Simulation summary

At the mBEEF level, CrScC2 [P4/nmm] shows a ΔE_f of -0.20 eV/atom.
According to PBEsol, Ga3Pt5 [Pbam] has a ΔE_f of -0.58 eV/atom.
According to optB86b-vdW, CuAg2SbTe4 [I-4] (remark: doubtful: it includes the strain energy of another functional's geometry) has a ΔE_f of 0.03 eV/atom.
At the r²SCAN+D3(BJ) level, MoSeTe [P63mc] shows a ΔE_f of -0.51 eV/atom.